[r²SCAN] TiSi (space group Pnma), La migration by the vacancy mechanism, on Si's site, paired with a vacancy of Si, axes b < c < a (remark: not checked against measurements; activation energies built on it missed their lab check): energy barrier for migration parallel to [010] = 3.02 eV, upper estimate of the hopping barrier for two-dimensional migration within the (100) plane = 4.76 eV, upper-bound activation energy for migration in three dimensions = 4.86 eV, peak energy of the highest impurity–vacancy exchange step, measured from the most strongly bound impurity–vacancy pair = 3.02 eV
[r²SCAN] zinc blende ZnS, V_Zn-mediated Ti_Zn diffusion, path: the lowest for long-range travel, charge 0 (remark: not checked against measurements): diffusion energy barrier = 1.24 eV
[GGA-PBEsol] diffusion of the pair of substitutional Ge and a vacancy on Ni sites along the Σ3 (111)[1-10] symmetric tilt grain boundary in CsCl-type NiAl (remark: not checked against measurements; a path might leave an antisite behind; a lower path may exist): migration activation energy E_a,m parallel to [1-10] = 2.38 eV, migration activation energy E_a,m parallel to [11-2] = 2.38 eV, lowest-direction migration energy relative to bulk = -0.34 eV, migration barrier in the easiest direction minus the bulk's, plus the segregation energy = -1.68 eV
[RPBE] diffusion of the pair of substitutional Cl and a vacancy on Ni sites along the (101) twin boundary in MnP-type NiSi (remark: not checked against measurements; a lower path may exist): migration activation energy E_a,m parallel to [-101] = 2.19 eV
[RPBE on r2SCAN geometries] Ni2Al3 (space group P-3m1), Na diffusion by exchange with a vacancy, replacing aluminum, with an aluminum-site vacancy as its partner (remark: not checked against measurements; an upper bound; activation energies built on it missed their lab check): migration barrier within the (001) plane = 1.97 eV, upper-bound activation energy for migration in three dimensions = 2.24 eV, peak energy of the highest impurity–vacancy exchange step, measured from the most strongly bound impurity–vacancy pair = 1.60 eV
[optB86b-vdW on r2SCAN geometries] IrAl (space group Pm-3m), K diffusion by exchange with a vacancy, replacing iridium, with an iridium-site vacancy as its partner (remark: not checked against measurements; an upper bound; activation energies built on it missed their lab check): migration barrier in all three dimensions = 4.35 eV, peak energy of the highest impurity–vacancy exchange step, measured from the most strongly bound impurity–vacancy pair = 1.00 eV
[r²SCAN] diffusion of the pair of substitutional P and a vacancy on Si sites in bulk tetragonal WSi2 (remark: this method missed its lab check): energy barrier for migration = 0.98 eV
[RPBE on r2SCAN geometries] Nb4N3 (space group I4/mmm), Fe migration by the interstitial mechanism (remark: not checked against measurements): migration barrier in all three dimensions = 2.78 eV, dissolution energy of Fe at the rate-limiting saddle point (reference: bulk iron) = 5.90 eV
[r²SCAN] diffusion of the pair of substitutional Mg and a vacancy on Cu sites along the (211) twin boundary in θ-CuAl2 (remark: not checked against measurements; the defect's lowest form includes an antisite, and might come apart; a path might leave an antisite behind; a lower path may exist): migration activation energy E_a,m parallel to [01-1] = 1.84 eV, migration energy in the plane, orthogonal to [01-1] = 1.84 eV, lowest-direction migration energy relative to bulk = 0.73 eV, migration barrier in the easiest direction minus the bulk's, plus the segregation energy = -0.23 eV
[RPBE on r2SCAN geometries] MoN (space group Pnma), Bi migration by the vacancy mechanism, on Mo's site, paired with a vacancy of Mo, axes b < c < a (remark: not checked against measurements; the perfect host can distort, which makes this less sure; a structure wasn't relaxed in its final electronic state; activation energies built on it missed their lab check): energy barrier for migration parallel to [010] = 3.07 eV, upper-bound activation energy for migration in three dimensions = 3.57 eV, peak energy of the highest impurity–vacancy exchange step, measured from the most strongly bound impurity–vacancy pair = 0.41 eV
[optB86b-vdW on r2SCAN geometries] Ti5Si3 (pentatitanium trisilicide) (space group P63/mcm), In interstitial migration (remark: not checked against measurements; a structure wasn't relaxed in its final electronic state): energy barrier for migration parallel to [001] = 2.24 eV, upper-bound activation energy for migration in three dimensions = 5.10 eV, dissolution energy of In at the rate-limiting saddle point (reference: bulk indium) = 3.89 eV, ΔE (true interstitial − most stable form, on a host atom's site) = 0.98 eV, migration barrier for purely interstitial diffusion, without occupying a host lattice site = 1.26 eV
[PBEsol on r2SCAN geometries] TaN (tantalum mononitride) (space group P-62m), Ni diffusion by exchange with a vacancy, replacing tantalum, with a tantalum-site vacancy as its partner (remark: not checked against measurements; activation energies built on it missed their lab check): energy barrier for migration parallel to [001] = 3.55 eV, upper estimate of the hopping barrier for two-dimensional migration within the (001) plane = 4.15 eV, upper-bound activation energy for migration in three dimensions = 4.15 eV, peak energy of the highest impurity–vacancy exchange step, measured from the most strongly bound impurity–vacancy pair = 0.96 eV
[optB86b-vdW on r2SCAN geometries] HfB2 (space group P6/mmm), Bi migration by the vacancy mechanism, on Hf's site, paired with a vacancy of Hf (remark: not checked against measurements; an upper bound; activation energies built on it missed their lab check): migration barrier within the (001) plane = 5.81 eV, upper-bound activation energy for migration in three dimensions = 8.82 eV, peak energy of the highest impurity–vacancy exchange step, measured from the most strongly bound impurity–vacancy pair = 1.26 eV
[r²SCAN] V2AlC (vanadium aluminium carbide) (space group P63/mmc), Ga interstitial migration (remark: not checked against measurements): migration barrier within the (001) plane = 0.26 eV, upper-bound activation energy for migration in three dimensions = 6.51 eV, dissolution energy of Ga at the rate-limiting saddle point (reference: bulk gallium) = 3.39 eV
[PBEsol on r2SCAN geometries] TiN (space group Fm-3m), Hf migration by the vacancy mechanism, on Ti's site, paired with a vacancy of Ti (remark: not checked against measurements; activation energies built on it missed their lab check): migration barrier in all three dimensions = 4.78 eV, peak energy of the highest impurity–vacancy exchange step, measured from the most strongly bound impurity–vacancy pair = 4.78 eV
[r²SCAN] fluorite calcium difluoride, V_Ca-mediated Mg_Ca diffusion, path: the lowest for long-range travel, charge -2 (remark: not checked against measurements): diffusion energy barrier = 1.72 eV, pressure derivative of the migration barrier, dE_m/dP = 12.0 Å^3, minimum ∂E_m/∂ε_biax over orientations, (001) plane, tensile strain positive = -173 meV/%, biaxial strain sensitivity of the activation energy for migration, (001) plane, tension positive, signed maximum over orientations = -1 meV/%, minimum strain derivative of the migration barrier over orientations, uniaxial stress along [110] (tensile strain positive) = -81 meV/%, highest change in migration barrier per unit tensile strain over all orientations, uniaxial stress along [110] = 81 meV/%